DFT results

compound; space group; functional; calculated electronic band gap [eV]
rhombohedral Y2Ru3Pd; #166; HSE; 0.00
Fr2SiS4; C2/m; HSE; 3.74
HfZr9Sn2; P4/mmm; r²SCAN; 0.00
orthorhombic Ba2LaAlSe5; #36; HSE; 2.44
tetragonal Li4Ag4Al; #139; r²SCAN; 0.00
TlRuCl6; C2/c; HSE; 0.64
Rb2NaInP2; Ibam; HSE; 1.79
orthorhombic RbBe2PH2; #63; HSE; 3.28